Calculated properties

r²SCAN predicts that an N vacancy plus H close to the interface between Al2O3 and the (0001) face of Al0.25Ga0.75N (depth 1.5 Å in the Al0.25Ga0.75N, Ga-polar (0001) face against Al2O3, interface 1) (remark: one site in one model; the passivant doesn't stay bonded at the defect; its depth differs with its charge; this method missed its lab check) has an O-H bond distance, charge state +4 of 1.000 Å, an oxygen–hydrogen harmonic stretching wavenumber, charge state +4 of 2954 cm^-1, a fundamental O-H stretch frequency (anharmonic), charge state +4 of 2579 cm^-1, a harmonic vibrational frequency of the O-D stretch, charge +4 of 2151 cm^-1 and an anharmonic O–D stretching-mode wavenumber (q = +4) of 1950 cm^-1.

HSE gives the complex formed by a C atom occupying a P lattice site and a C atom occupying a P lattice site (CP–CP) in zinc-blende indium phosphide (charge +1, spin 1/2, about Cs symmetry, nucleus: C with 1 C at 1.26 Å and 3 In at 2.34 to 2.57 Å, part of the defect, 5.12 Å from the atom with the most spin) (remark: this charge is never the stable one) a principal ¹³C hyperfine coupling constant of smallest magnitude of -1.06 MHz, an intermediate-magnitude principal value of the ¹³C hyperfine tensor of -1.06 MHz, a ¹³C hyperfine principal value Azz (largest in magnitude) of -1.06 MHz and a part of the ¹³C hyperfine constant a_iso due to core-electron spin polarization of 0.09 MHz.

binary-encounter-Bethe (BEB) theory on G0W0 levels//ωB97X-D3(BJ) gives gaseous ScEt3 (name: triethylscandium) (remark: not checked against measurements) a total electron ionization cross section at 70 eV of 23.8 Å², a total electron ionization cross section at 100 eV of 22.8 Å², a total electron ionization cross section at 200 eV of 17.7 Å², a total electron ionization cross section at 500 eV of 10.3 Å² and a total electron ionization cross section at 1000 eV of 6.17 Å².

LAK on r²SCAN geometries predicts that SrTiO3 in the cubic Pm-3m structure with 6.25% of the Ti atoms replaced by Ta (1.0×10²¹ cm⁻³) (periodic dopants in the neutral charge state, lattice vectors of the r2SCAN-relaxed undoped host, spin-orbit effects omitted) (remark: not checked against measurements; forms that distort the whole host were lower) has a height of the Fermi level above the conduction band bottom for rigid-band doping of the pure crystal to the same free-electron density of 0.147 eV and a Fermi-level DOS of the undoped crystal in the rigid-band approximation (RBA) at the same electron density n of 1.3e+22 per eV per cm³.